Simulation summary

crystal & symmetry & case & functional & remark & result \\
\hline
cubic Ni$_{3}$Si & Pm$\bar{3}$m & vacancy-assisted yttrium migration, substituting for Ni, as a complex with a vacant Ni site & r²SCAN & not checked against measurements; activation energies built on it missed their lab check & migration barrier in all three dimensions 2.16 eV; highest saddle-point energy for solute jumps, relative to the most stable solute–vacancy pair 2.16 eV \\
cubic AlOs & Pm$\bar{3}$m & vacancy-assisted tantalum migration, substituting for Al, as a complex with a vacant Al site & optB86b-vdW on r2SCAN geometries & not checked against measurements; activation energies built on it missed their lab check & migration barrier in all three dimensions 4.76 eV; highest saddle-point energy for solute jumps, relative to the most stable solute–vacancy pair 4.76 eV \\
diffusion of the interstitial O along the coincidence interface of RuAl(110) with Si-terminated 3C-SiC(111) & - & 13:20 coincidence cell, rotation angle 16.1°, SiC strained by 0.8% and -1.3% & RPBE & the same calculation in r2SCAN missed its lab check; an idealized interface & barrier height for diffusive migration along [001] 2.18 eV; barrier height for diffusive migration along [1$\bar{1}$0] 2.18 eV; lowest-direction migration energy relative to bulk 0.92 eV; migration barrier in the easiest direction minus the bulk's, plus the segregation energy -1.58 eV \\
cubic Mo$_{3}$Si & Pm$\bar{3}$n & vacancy-assisted lanthanum migration, substituting for Mo, as a complex with a vacant Mo site & r²SCAN & not checked against measurements; activation energies built on it missed their lab check & energy barrier for migration parallel to [010] 4.98 eV; E$_{m}$ (3D), upper bound 5.41 eV; highest saddle-point energy for solute jumps, relative to the most stable solute–vacancy pair 4.98 eV \\
VN & P-6m2 & Cd migration by the vacancy mechanism, on V's site, paired with a vacancy of V & RPBE on r2SCAN geometries & not checked against measurements; a structure wasn't relaxed in its final electronic state; activation energies built on it missed their lab check & barrier to migration parallel to the (001) plane 2.53 eV; E$_{m}$ (3D), upper bound 2.80 eV; highest saddle-point energy for solute jumps, relative to the most stable solute–vacancy pair 1.24 eV \\
hexagonal TaN & P$\bar{6}$2m & titanium diffusing interstitially & r²SCAN & not checked against measurements & energy barrier for migration parallel to [001] 1.24 eV; migration barrier in all three dimensions 1.30 eV \\
RuSi & Pm-3m & K migration by the vacancy mechanism, on Ru's site, paired with a vacancy of Ru & RPBE on r2SCAN geometries & not checked against measurements; an upper bound; activation energies built on it missed their lab check & migration barrier in all three dimensions 3.01 eV; highest saddle-point energy for solute jumps, relative to the most stable solute–vacancy pair 0.16 eV \\
hexagonal AlTa$_{2}$C & P6$_{3}$/mmc & manganese diffusing interstitially & r²SCAN & not checked against measurements & barrier to migration parallel to the (001) plane 0.26 eV; E$_{m}$ (3D), upper bound 6.54 eV; dissolution energy of Mn at the rate-limiting saddle point (reference: bulk manganese) 2.22 eV \\
HfB2 & P6/mmm & La migration by the vacancy mechanism, on Hf's site, paired with a vacancy of Hf & optB86b-vdW on r2SCAN geometries & not checked against measurements; activation energies built on it missed their lab check & barrier to migration parallel to the (001) plane 6.17 eV; E$_{m}$ (3D), upper bound 9.61 eV; highest saddle-point energy for solute jumps, relative to the most stable solute–vacancy pair 3.46 eV \\
α-quartz GeO$_{2}$ & - & potassium diffusing interstitially, path: the lowest for long-range travel along one line, charge +1 & PBEsol & not checked against measurements & migration energy 0.15 eV; migration volume (positive if pressure raises the barrier) 1.9 Å^3; ∂E$_{m}$/∂ε$_{biax}$ in the (001) plane, tensile strain positive -11 meV/%; min. dE_m/dε over orientations (uniaxial stress ∥ [100], tensile ε > 0) -72 meV/%; max. dE_m/dε over orientations (uniaxial stress ∥ [100], tensile ε > 0) 30 meV/% \\
hexagonal Ru & P6$_{3}$/mmc & vacancy-assisted yttrium migration, substituting for Ru, as a complex with a vacant Ru site & RPBE on r2SCAN geometries & not checked against measurements & barrier to migration parallel to the (001) plane 2.16 eV; E$_{m}$ (3D), upper bound 2.18 eV; vacancy–solute binding energy, positive for attraction 0.88 eV \\
hexagonal AlTi$_{2}$N & P6$_{3}$/mmc & vacancy-assisted iridium migration, substituting for Al, as a complex with a vacant Al site & PBEsol on r2SCAN geometries & not checked against measurements; activation energies built on it missed their lab check & barrier to migration parallel to the (001) plane 0.91 eV; highest saddle-point energy for solute jumps, relative to the most stable solute–vacancy pair 0.91 eV \\